According to r²SCAN, rhombohedral Ca2YRh9 (No. 166) has an elastic modulus c11 of 250 GPa, an elastic modulus c12 of 123 GPa, an elastic modulus c13 of 97.3 GPa, an elastic modulus c33 of 279 GPa, an elastic modulus c44 of 42.1 GPa and an elastic modulus c14 of 16.3 GPa.

According to r2SCAN+rVV10, monoclinic Cs2Zn2PuTe4 (No. 12) has an E_f of -1.02 eV atom⁻¹.

At the r²SCAN level, Gd3BiSn4O14 (R-3m) shows an electron effective mass in the ab plane of 0.66 m0 and a me* along c of 0.42 m0.

According to r²SCAN, triclinic AsP2O7 (No. 1) has a me* at 10° from b of 3.4 m0, an effective mass mn* for electrons 25° away from [10−1] of 4.8 m0 and an effective mass mn* for electrons 17° away from [101] of 7.0 m0.

According to r²SCAN, hexagonal CaMg3 (No. 194) has a R at λ = 450 nm of 76 %, a R at λ = 550 nm of 82 %, a R at λ = 633 nm of 82 % and a R at λ = 650 nm of 82 %.

According to r2SCAN+U, triclinic Y2Co(SO4)2(TeO3)2 (No. 2) has an effective density of states at the valence band edge at 300 K of 5.3e+20 per cm³, an E(VB) − E(VB−1) in the spin channel of the valence-band maximum of 0.07 eV and an absolute VBM↑–VBM↓ separation of 0.04 eV.

At the r²SCAN level, TiTa3W4 (Immm) shows an absorption cross section per unit volume of a small sphere in water from 400 to 700 nm of 12 μm²/μm³ and an absorption cross section per unit volume of a small sphere in water from 700 to 1350 nm of 5.3 μm²/μm³.

According to r²SCAN, triclinic Na2PbP2O7 (No. 2) has a bulk modulus K of 43 GPa.

According to r²SCAN, Mg2Hf3Zr2 (Cmmm) has an ε2^inter(3 eV) of 12 and an ε2^inter(5 eV) of 7.0.

According to r²SCAN, monoclinic TlFeVS3 (No. 11) has a modulus of the Fe atomic spin moment with SO coupling of 3.05 μ_B and a modulus of the V atomic spin moment with SO coupling of 1.76 μ_B.

At the r²SCAN level, cubic PdCuAuIn (No. 216) shows an ε2^inter(3 eV) of 5.1 and an ε2^inter(5 eV) of 5.3.

According to r2SCAN+rVV10 shifted to the HSE06 gap, KAlSe2 (C2/c) has a refractive index extrapolated to infinite wavelength of 2.05, an electronic part of the relative permittivity (εel) of 4.20, a 589 nm refractive index of 2.12, a double refraction at long wavelengths of 0.097, a birefringence Δn at 589 nm of 0.108 and a νd of 20.

At the r²SCAN level, Na3Sc3RuO8 (R-3m) shows a volume per atom of 12.2 Å³/atom.

According to r²SCAN, orthorhombic La3Gd5O12 (No. 24) has an electron effective mass of 0.70 m0.

According to r2SCAN+rVV10, triclinic Rb4SnSiSe6 (No. 1) has a formation energy relative to the convex hull of 5 meV/atom, a cohesive energy of 3.42 eV atom⁻¹, a ρ_calc of 3.89 g/cm³ and a formation enthalpy with spin-orbit coupling of -1.098 eV atom⁻¹.

According to r2SCAN+rVV10 shifted to the HSE06 gap, orthorhombic Y2TeSe2 (No. 71) has a refractive index extrapolated to infinite wavelength of 2.59, an electronic part of the relative permittivity (εel) of 6.70, a 589 nm refractive index of 2.89, a double refraction at long wavelengths of 0.180, a birefringence Δn at 589 nm of 0.299 and a photon energy hν at the 1 per micron onset of direct absorption of 2.57 eV.